Calculations on TlSrVO4 (P212121) with r2SCAN shifted to the HSE06 gap yield a threshold energy for direct absorption of 1 per micrometer of 4.48 eV, a theoretical onset energy in excess of the band gap E_g of 0.17 eV, a threshold energy for direct absorption of 10 per micrometer of 4.67 eV, an absorption coefficient at 589 nm from direct transitions of 0.00 per μm and a limiting efficiency of a 0.5-micrometre-thick solar cell based on the direct absorption spectrum of 0.0 %.

With DFT (r2SCAN), we obtain for rhombohedral Ca2LaPt9 (R-3m) an imaginary dielectric function ε_2 (interband only) at 0.5 eV of 59, an imaginary dielectric function ε_2 (interband only) at 0.75 eV of 51, an imaginary dielectric function ε_2 (interband only) at 1 eV of 47, an imaginary dielectric function ε_2 (interband only) at 1.25 eV of 40, an imaginary dielectric function ε_2 (interband only) at 1.5 eV of 35 and an imaginary dielectric function ε_2 (interband only) at 2 eV of 23.

Calculations on cubic GdNiSb (F-43m) with r2SCAN shifted to the HSE06 gap yield a n(0) of 3.92, an electronic part of the relative permittivity (ε_el) of 15.4, a refractive index at a wavelength of 589 nm of 4.96, a threshold energy for direct absorption of 1 per micrometer of 1.63 eV, a theoretical onset energy in excess of the band gap E_g of 1.13 eV and a threshold energy for direct absorption of 10 per micrometer of 1.70 eV.

Calculations on triclinic C3H7FeN2O2S (P-1) with r2SCAN+rVV10 yield a V_zz(Fe) of -4.94 ×10²¹ V/m², an iron electric field gradient (EFG) asymmetry parameter of 0.83, a V_zz(S) of -11.2 ×10²¹ V/m², a sulfur electric field gradient (EFG) asymmetry parameter of 0.95, an abs(C_Q) for S of 18.8 MHz and a highest NQR transition frequency for S of 10.7 MHz.

Calculations on cubic Fe4GaNb (F-43m) with DFT (r2SCAN) yield a Bader volume averaged over Nb sites of 14.6 Å³, a Bader volume averaged over Fe sites of 12.3 Å³ and a Bader volume averaged over Ga sites of 14.5 Å³.

Calculations on LaGaGe (Cc) with DFT (r2SCAN) yield an imaginary dielectric function ε_2 (interband only) at 0.5 eV of 63, an imaginary dielectric function ε_2 (interband only) at 0.75 eV of 43, an imaginary dielectric function ε_2 (interband only) at 1 eV of 34, an imaginary dielectric function ε_2 (interband only) at 1.25 eV of 28, an imaginary dielectric function ε_2 (interband only) at 1.5 eV of 24 and an imaginary dielectric function ε_2 (interband only) at 2 eV of 16.

Calculations on tetragonal Mg5NiZn4 (P4/mmm) with DFT (r2SCAN) yield a lightness (L*) of 92, a CIE a* of 0.00, a CIE 1976 b* coordinate of 2 and a chroma in the CIE L*a*b* colour space of 2.

With r2SCAN+rVV10, we obtain for triclinic C14H17ClN2 (P-1) an elastic tensor component C44 of 4.0 GPa, an elastic tensor component C55 of 7.6 GPa, an elastic tensor component C66 of 8.6 GPa, an elastic tensor component C14 of -0.5 GPa, an elastic tensor component C15 of -2.0 GPa and an elastic tensor component C16 of -0.3 GPa.

With DFT (r2SCAN), we obtain for monoclinic Ac3O8Ru (C2/m) a hull distance of 29 meV per atom, an energy of cohesion of 5.96 eV/atom, a density ρ of 8.37 g/cc and a ΔH_f (incl. SOC) of -2.664 eV/atom.

Calculations on hexagonal aluminum monoselenide (P63/mmc) with GW (G₀W₀@r2SCAN) yield a theoretical band gap of 2.4 eV.

With DFT (r2SCAN), we obtain for orthorhombic O4RhScZn (Imma) an elastic tensor component C44 of 55.8 GPa, an elastic tensor component C55 of 60.5 GPa and an elastic tensor component C66 of 57.6 GPa.

With r2SCAN+rVV10, we obtain for orthorhombic Cs2HgSe8Sn3 (P212121) a Cs 5p PDOS per atom integrated over occupied states of 6.0, an occupied Cs 5p band center relative to the valence band maximum of -7.85 eV, a Hg 5d PDOS per atom integrated over occupied states of 10, an occupied Hg 5d band center relative to the valence band maximum of -5.99 eV, a Sn 5s PDOS per atom integrated over occupied states of 1.3 and an occupied Sn 5s band center relative to the valence band maximum of -7.71 eV.